r2SCAN meta-GGA run on ordered Sn0.25Si0.25Ge0.5 (space group P-4m2, tetragonal) finished: highest zone-centre vibration of the computed cell = 378.7 cm⁻¹, energy of mixing from SiGe and SnGe in the F-43m structure = 49.48 meV/atom
rVV10 run on yttrium oxyiodide (space group R-3m, rhombohedral) finished: highest zone-centre vibration of the computed cell = 478.8 cm⁻¹
r2SCAN meta-GGA run on Ga3InAs3N (space group Pm, monoclinic) finished: highest zone-centre vibration of the computed cell = 561.2 cm⁻¹, energy of mixing from InGa3As4 and InGa3N4 in the Pm structure = 88.72 meV/atom
MACE-MPA-0 (machine-learned potential) run on In2PdLa (space group Cmcm, orthorhombic) finished: highest zone-centre vibration of the computed cell = 140.6 cm⁻¹
HSEsol+SOC run on HgMg3S2Se2 (space group Pmm2, orthorhombic) finished: highest zone-centre vibration of the computed cell = 347.8 cm⁻¹
r²SCAN+D3(BJ) run on AsSBr (space group P21/m) finished: highest zone-centre vibration of the computed cell = 352.5 cm⁻¹
PBE0 run on ordered Mo0.25W0.75O3 (space group Cm, monoclinic) finished: highest zone-centre vibration of the computed cell = 1076 cm⁻¹
SevenNet-0 (machine-learned potential) run on Nb4NiRu (space group P2/m) (remark: doubtful: it relaxed to a cell whose proportions differ from the given one's by over 8%) finished: highest zone-centre vibration of the computed cell = 201.2 cm⁻¹
HISS run on RbKI2BrCl (space group P1, triclinic) finished: highest zone-centre vibration of the computed cell = 206.2 cm⁻¹, energy of mixing from Rb2I2BrCl and K2I2BrCl in the Cm structure = 2.934 meV/atom
PET-OMat-S (machine-learned potential) run on Ir5Co (space group P4/mmm) finished: highest zone-centre vibration of the computed cell = 240.1 cm⁻¹
r2SCAN meta-GGA run on Cd4Zn2SeS3Te2 (space group C2) finished: highest zone-centre vibration of the computed cell = 279.3 cm⁻¹, energy of mixing from Cd2ZnS2Te and Cd2ZnSe2Te in the Imm2 structure = 1.732 meV/atom
HSE06 hybrid DFT run on cubic CsGeBr3 (space group Pm-3m) finished: highest zone-centre vibration of the computed cell = 158.5 cm⁻¹
DFT (PBEsol) run on SnSi2O6 (space group C2, monoclinic) finished: highest zone-centre vibration of the computed cell = 1053 cm⁻¹, energy of mixing from SiO2 and SnO2 in the P3221 structure = 9.227 meV/atom
SevenNet-l3i5 (machine-learned potential) run on BaMn2Sb2O (space group P4/mmm), on the lattice of BaMn2As2O finished: highest zone-centre vibration of the computed cell = 283.9 cm⁻¹
r²SCAN+D3(BJ)-ATM run on Ag2ScLaF8 (space group I4/mmm, tetragonal) finished: highest zone-centre vibration of the computed cell = 460.4 cm⁻¹
r²SCAN+D3(BJ)-ATM run on Na2KSbS2Se2 (space group Fmm2, orthorhombic) finished: highest zone-centre vibration of the computed cell = 382.9 cm⁻¹
r²SCAN+D3(BJ) run on hafnium dichloride (space group R3m, rhombohedral) finished: highest zone-centre vibration of the computed cell = 312.4 cm⁻¹
r²SCAN+D3(BJ) run on Ti3SeS5 (space group P31m, trigonal) finished: highest zone-centre vibration of the computed cell = 373.4 cm⁻¹, energy of mixing from TiSe2 and TiS2 in the P-3m1 structure = 0.859 meV/atom
DFT (PBEsol) run on Hg2CdZnSeTe3 (space group Pmm2, orthorhombic) finished: highest zone-centre vibration of the computed cell = 179.5 cm⁻¹, energy of mixing from Cd2Hg2SeTe3 and Zn2Hg2SeTe3 in the Pmm2 structure = 6.487 meV/atom, shear modulus (Hill average) = 15.78 GPa, Young's modulus (Hill average) = 42.39 GPa, Poisson's ratio (Hill average) = 0.343, longitudinal speed of sound in a polycrystal = 3.086 km/s
PET-OMat-S (machine-learned potential) run on Co2YGeAs (space group Fmm2, orthorhombic) finished: highest zone-centre vibration of the computed cell = 291.8 cm⁻¹
PET-OMat-S (machine-learned potential) run on NbTaHf2Si2 (space group Immm, orthorhombic) finished: highest zone-centre vibration of the computed cell = 361.2 cm⁻¹
r²SCAN+D4 run on NiAs-type magnesium sulfide finished: highest zone-centre vibration of the computed cell = 420.9 cm⁻¹
DFT-LDA run on SnPbSTe (space group P2/m, monoclinic) finished: highest zone-centre vibration of the computed cell = 181.5 cm⁻¹
SevenNet-l3i5 (machine-learned potential) run on BaSrCaRuO6 (space group I-4) finished: highest zone-centre vibration of the computed cell = 692.0 cm⁻¹